Calculated properties

Crystal & Symmetry & System & Functional & Result \\
\hline
GaInPAs & P3m1, trigonal & - & PW91 & calculated bandgap 0.3 eV \\
Ir-Co-Ru compound IrCo$_{3}$Ru$_{2}$ & P-3m1, trigonal & (10-10) slab, 9.1 Å film & GGA-PBEsol & density of states N(E) averaged over approximately E$_{F}$ ± 0.2 eV 1.291 states/eV per atom; spin polarisation near the Fermi level -25.11 %; largest on-site spin moment 1.771 μB \\
Bi$_{2}$Sb$_{2}$Se$_{3}$Te$_{3}$ & Cm, monoclinic & neutral Sb antisite on the Bi site (next to 3 Se and 3 Te), 30-atom cell, from the pure elements & PBE+D3(BJ) & ΔE$_{f}$ 0.3 eV \\
GaIn$_{3}$Te$_{2}$Se$_{2}$ & P3m1, trigonal & - & r2SCAN+D3(BJ) & unit-cell parameter a 4.109 angstrom; c-axis length 17.15 angstrom \\